DFT results

| formula | functional | remark | result |
|---|---|---|---|
| cubic Ba2MgWO6(100) covered by cubic InP(110), coincidence cell 3 | r2SCAN+rVV10 | - | work of separation 0.693 J/m²; shortest distance across 2.24 Å; interface dipole 0.364 eV |
| Pb(111) on SrHfO3(001) (orthorhombic perovskite structure) | r2SCAN+rVV10 | this method failed a lab check: a work of adhesion's change between two substrates | work of separation 0.590 J/m²; work of adhesion (at most twice the metal's surface energy) 0.592 J/m²; contact angle 74.3 degrees |
| tetragonal CdSnP2(100) covered by cubic LaS(100) | r2SCAN+rVV10 | this method failed a lab check: work of separation | work of separation 1.24 J/m² |
| R-3m NaRhO2(10-14) on I-42d CdGeAs2(101) | r2SCAN+rVV10 | - | work of separation 0.981 J/m²; shortest distance across 1.90 Å; interface dipole -0.812 eV |
| cubic BaO(100) covered by cubic RbF(100) | r2SCAN+rVV10 | - | work of separation 0.695 J/m²; shortest distance across 2.80 Å; interface dipole -0.726 eV |
| cubic BaSnO3(100) covered by half-Heusler HoNiSb(100) | r2SCAN+rVV10 | - | work of separation 1.96 J/m²; shortest distance across 1.89 Å; interface dipole 0.504 eV |
| Fm-3m Cu(111) on Pm-3m Ca3PN(110) | r2SCAN+rVV10 | this method failed a lab check: work of separation | work of separation 1.09 J/m² |
| Fd-3m Si(110) on P21/c TaON(100) | r2SCAN+rVV10 | - | work of separation 1.83 J/m²; shortest distance across 1.66 Å; interface dipole -0.101 eV |